Simulation summary

BiAlO3 in Pcca; r²SCAN; heat of formation -2.3 eV per atom
Ru3SrKAs3 in P4/nmm, #129; r²SCAN+rVV10; heat of formation -0.6 eV per atom
Be2CuPt4 in I4/mmm, #139; r²SCAN; heat of formation -0.5 eV per atom
Pt2IrMo in C2/m, #12; r²SCAN; heat of formation -0.3 eV per atom
AlScAc2O6 in R-3, #148; r²SCAN; heat of formation -3.7 eV per atom
CuPt-ordered Ga0.5Al0.5As in R3m, #160; r²SCAN+rVV10; heat of formation -0.5 eV per atom
In2Ag2TeS3 in C2, #5; r²SCAN+rVV10; heat of formation -0.5 eV per atom
Pb4PtIr3O14 in Pmna; r²SCAN; heat of formation -1.1 eV per atom
Au4Cu6Pd2Y in Immm, #71; r²SCAN; heat of formation -0.3 eV per atom
Ga3Ni4Ge4 in R3m, #160; r²SCAN; heat of formation -0.2 eV per atom
VNd7O4Se8 in Pbam, #55; r²SCAN; heat of formation -2.6 eV per atom
CaTl4Te3 in I4/mcm, #140; r²SCAN+rVV10; heat of formation -0.7 eV per atom
Zr3GeC2 in P63/mmc; r²SCAN; heat of formation -1.0 eV per atom
K7NaZn4Ge4O17 in P21, #4; r²SCAN; heat of formation -1.8 eV per atom
Li2SiO3 in Cmc21; r²SCAN; heat of formation -2.7 eV per atom; vs observed: formation enthalpy -1648.1 kJ/mol, or -2.8469 eV/atom (298 K)
TaHfYO6 in P21/c, #14; r²SCAN; heat of formation -3.6 eV per atom